DFT results

* CrGe2F6 [P-1, No. 2], neutral chromium-site vacancy, 36-atom host supercell: rVV10 total magnetization of the cell 10 μB, maximum atom-resolved spin moment 3.199 μB
* RaPdO2 [Cmcm], neutral Pd vacancy, 32-atom cell: DFT (PBEsol) (remark: doubtful: the moment doesn't fit the electron count, so bands are partly filled on this k-mesh) total magnetization of the cell 1.258 μB, maximum atom-resolved spin moment 0.233 μB
* TlCuMnSe2 [I-4m2], Al substituting for Mn, 1 in 5: GAM (remark: not the ground state) total magnetization of the cell 19 μB, maximum atom-resolved spin moment 4.202 μB
* Al6P4AsSb [Pm, No. 6], neutral phosphorus-site vacancy (site 2 of 4), 48-atom host supercell: DFT (r2SCAN) total magnetization of the cell 1 μB, maximum atom-resolved spin moment 0.107 μB
* Cd3HgSe4 [Pm, No. 6], gold-for-cadmium substitution (site 1 of 3), sublattice concentration 1/12: DFT (LDA) (remark: doubtful) total magnetization of the cell 0.040 μB, maximum atom-resolved spin moment 0.008 μB
* SrBi2O6 [P-31m, No. 162], ruthenium-for-bismuth substitution, 25% Ru substitution: r²SCAN+SOC total magnetization of the cell 2.989 μB, maximum atom-resolved spin moment 1.966 μB, largest absolute orbital contribution to an atom's magnetic moment 0.026 μB
* In4GaAl3N8 [Cm, No. 8], neutral nitrogen-site vacancy (site 6 of 8), 32-atom host supercell: rev-vdW-DF2 (remark: doubtful) total magnetization of the cell 0.215 μB, maximum atom-resolved spin moment 0.027 μB
* MnPbTeO6 [P312], F substituting for O, 5.56% F: DFT (PBEsol) (remark: not the ground state) total magnetization of the cell 10 μB, maximum atom-resolved spin moment 3.240 μB
* K2AuAgO4 [Pm, No. 6], mercury-for-silver substitution, sublattice concentration 1/4: rMS-RPBEl total magnetization of the cell 0.999 μB, maximum atom-resolved spin moment 0.200 μB
* OsCl4 [Cmmm], Sb substituting for Os, 1 in 6: r²SCAN+rVV10 (remark: doubtful) total magnetization of the cell 3 μB
* CsAgBr2Cl [I4/mmm, No. 139], neutral chlorine-site vacancy, 30-atom host supercell: optPBE-vdW (remark: doubtful) total magnetization of the cell 0.404 μB, maximum atom-resolved spin moment 0.057 μB
* CsCl-type iron monoaluminide, vanadium-for-aluminum substitution, sublattice concentration 1/16: DFT (PBEsol) (remark: doubtful) total magnetization of the cell 9.368 μB
* BaSi2TeO8 [C2/m, No. 12], bismuth-for-silicon substitution, sublattice concentration 1/6: DFT (PBEsol) total magnetization of the cell 1 μB, maximum atom-resolved spin moment 0.472 μB
* Ag2ZnSnS3Te [P1, No. 1], bismuth-for-tellurium substitution, sublattice concentration 1/5: r²SCAN+rVV10 total magnetization of the cell 1 μB, maximum atom-resolved spin moment 0.264 μB
* Li5CuO4 [C2/m], neutral Cu vacancy, 40-atom cell: r²SCAN+rVV10 total magnetization of the cell 3 μB, maximum atom-resolved spin moment 0.628 μB
* andalusite (Al2SiO5), gallium-for-silicon substitution, sublattice concentration 1/4: DFT (PBEsol) total magnetization of the cell 1 μB, maximum atom-resolved spin moment 0.229 μB